Calculated properties

elementary step Mo(CH2CHCCH2)* + * → Mo* + CH2CHCCH2* on Mo(110) / optB88-vdW//rev-vdW-DF2 (remark: this method puts whole depositions too far uphill; a bond is so stretched that an adsorbate may be little more than its pieces) / reaction energy with each species adsorbed separately: -0.37 eV
reaction AlH(acac)* → Al(acac)* + H* on Rh(111), acac: acetylacetonate / r2SCAN+rVV10//rev-vdW-DF2 (remark: this method puts whole depositions too far uphill; the slab's lower magnetic state isn't used) / reaction energy with each species adsorbed separately: 0.06 eV
SiHCl3* dissociation to SiCl3* + H* at the (110) surface of tungsten / rev-vdW-DF2 (remark: not checked against measurements) / reaction energy with each species adsorbed separately: -2.19 eV
the reaction HCHO* → CH2* + O* on Ru(0001) precovered with 1.9 (EtCp) per nm², 1.59 nm² cell / optB88-vdW//rev-vdW-DF2 (remark: not checked against measurements) / reaction energy with each species adsorbed separately: -0.93 eV
dissociation of adsorbed AlBr3 into AlBr2* and Br* on Al-terminated Al3Ta(110) / optB88-vdW//rev-vdW-DF2 (remark: this method puts whole depositions too far uphill) / reaction energy with each species adsorbed separately: 0.33 eV
amorphous SiO2 surface with an OH density of 4.1 nm⁻², reaction O-H* + Ru(dmpd)2 → O-Ru(dmpd)* + Hdmpd (Ru(dmpd)2 = bis(2,4-dimethylpentadienyl)ruthenium) at a full inhibitor layer of acetic acid (bound by AcOH + OH* → C2H3O2* + H2O; 3.4 per nm²), less one molecule per cell,, 1.45 nm² cell / ωB97M-V//r2SCAN+rVV10 (remark: not checked against measurements; a spectator ligand has slipped on or left its metal; one patch of a glass that a learned potential made; the slab has a lower form) / reaction energy with the products still adsorbed, referenced to the separated reactants: 0.51 eV
bare C54-TiSi2(001), reaction MoO2Cl2 → MoO2Cl2* (between the inhibitors) at a full inhibitor layer of pyridine (bound by pyridine → C5H4N* + H*; 3.8 per nm²), 1.57 nm² cell / r2SCAN+rVV10 (remark: not checked against measurements; the slab has a lower form) / reaction energy with the products still adsorbed, referenced to the separated reactants: -2.23 eV
CHCCHC* dissociation to CCHCC* + H* at the (211) surface of iridium / optB88-vdW//rev-vdW-DF2 (remark: not checked against measurements) / reaction energy with each species adsorbed separately: 0.19 eV
OSG (SiCOH) with a Si-CH2-Si to Si-O-Si ratio of 1:3 (Si32C16O48H32 cell), reaction Si-O + HF → Si-F + H-O of one molecule with one Si-O bond, at one 1.63 Å bond picked as typical, with the attacked Si bonded to 4 O, and the leaving O to 2 Si at an angle of 144° to the bond / r2SCAN+rVV10 (remark: this method missed its lab check on reaction energies; the glass is a bond-switching model) / energy of reaction from the separated gas molecule and glass, negative when energetically favored: 0.50 eV
Ti(CH3)(NH2)Cl3* dissociation into Ti(CH3)Cl3* and NH2* on the N/Ti-terminated TiN(100) surface / rev-vdW-DF2 (remark: this method puts whole depositions too far uphill) / reaction energy with each species adsorbed separately: 0.21 eV
CH2CHCH2* dissociation to CH2CHCH* + H* on Ni-terminated δ-Ni2Si(100) (cell axes ordered b < a < c) / optB88-vdW//rev-vdW-DF2 (remark: not checked against measurements) / reaction energy with each species adsorbed separately: 0.70 eV
β-Si3N4(0001) with surface group densities of 6.0 nm⁻² (OH) and 6.0 nm⁻² (NH), reaction O-H* + HfCp2Cl2 → O-Hf(C5H5)Cl2* + CpH (HfCp2Cl2 = dichlorobis(cyclopentadienyl)hafnium), 1.50 nm² cell / rev-vdW-DF2//r2SCAN+rVV10 (remark: not checked against measurements; the slab has a lower form) / reaction energy with the products still adsorbed, referenced to the separated reactants: -0.49 eV / overall energy change of reaction from isolated reactants to isolated products: -0.42 eV / desorption energy of the gaseous by-product: 0.08 eV
surface step CHC* + O* → C2* + OH* on the (0001) face of cobalt / r2SCAN+rVV10//rev-vdW-DF2 (remark: not checked against measurements) / reaction energy with each species adsorbed separately: 0.47 eV
the reaction CH3CH2CH2* → CH3CHCH2* + H* on Ru/Si-terminated CsCl-type RuSi(110) / RPBE//rev-vdW-DF2 (remark: not checked against measurements) / reaction energy with each species adsorbed separately: 0.07 eV
bare copper(111), reaction MoCl5 → MoCl4* + Cl* at a full inhibitor layer of acetylacetone (enol) (bound by Hacac → C5H7O2* + ½ H2; 2.7 per nm²), less one molecule per cell,, 1.48 nm² cell / optB88-vdW//r2SCAN+rVV10 (remark: not checked against measurements) / reaction energy with the products still adsorbed, referenced to the separated reactants: -3.20 eV
otherwise clean Ge(001)-2×1, reaction In(CH3)2* → InCH3* + CH3* (decomposition of an adsorbed fragment; the group's CH3 moves to a surface Ge atom that is bonded to its site, and its In atom bonds to a surface Ge atom that is two bonds from its site) at neighbouring atoms of two dimers in one row (Ge-In(CH3)2 and Ge-CH3), 2.56 nm² cell / RPBE//r2SCAN+rVV10 (remark: not checked against measurements; the surface rearranged as it relaxed) / net energy change on reaction, ΔE: -0.74 eV
the reaction AlH(N(CH3)2)* → AlH* + N(CH3)2* on Al-terminated RuAl(100) / RPBE//rev-vdW-DF2 (remark: this method puts whole depositions too far uphill) / reaction energy with each species adsorbed separately: 0.56 eV